Simulation summary

Q: What does DD-PBE0 on HSE06 geometries give for a substitutional nitrogen atom neighboring a substitutional aluminum atom (N<sub>Si</sub>–Al<sub>Si</sub>) in silicon (Si) (charge -1, spin 1/2, about Cs symmetry, nucleus: Si with 4 Si at 2.35 to 2.36 Å, 3.75 Å from the atom with the most spin, mean of 2 alike) (remark: the isotropic part lacks core polarization)?
A: The isotropic hyperfine interaction with the ²⁹Si nucleus is -33.5 MHz and the anisotropic part b of the silicon-29 hyperfine interaction (where A∥ = a + 2b) is -3.84 MHz.